Calculated properties

Crystal  Symmetry  Theory  Result
Ga₅BN₆  P3m1  GAM  direction-averaged optical dielectric constant 5.449; long-wavelength index of refraction (isotropic average) 2.334; birefringence (n_e − n_o) -0.018
ZrLiSi  P6̄m2  DFT (PBEsol)  C13 73.68 GPa; C33 165.7 GPa; C44 89.66 GPa; isotropically averaged Drude plasma energy 3.008 eV; free-carrier plasma energy in the ab plane 2.471 eV; c-axis Drude plasma frequency 3.864 eV
ordered CdSe₀.₂₅Te₀.₇₅  P4/mmm  SevenNet-0 (machine-learned potential)  heat of formation -0.34 eV per atom
Zr₂GaSb₃  P4̄m2  BLYP  V/N 24.6 Å³/atom